When HfTaO3N (space group P21) (ion: Cu, by: interstitial, directions: 1) is calculated with HSE06 (on a learned potential's structures, which DFT didn't relax again where its forces were small, with any size correction from that potential's own relaxations, and in HSE06's lattice), the HSE06 diffusion barrier for interstitial copper along the most favourable path is 1.66 eV.
We ran r2SCAN on monoclinic Sr2CuPaO6 (space group P2_1/c) and found that its volume is 14.5 A^3/atom.
We ran r2SCAN on FeNiP6 (space group C2/m) and found that its crystallographic density D_x is 4.32 g/cm^3, its signed distance to the hull of all other phases (positive above) is -22 meV per atom, its atomisation energy per atom is 4.11 eV per atom and its total DOS at the Fermi energy is 0.04 per eV per atom.
We ran HSE06 on Cu7ZnTa7TcN16 (space group C2/m) and found that its computed band gap is 1.40 eV.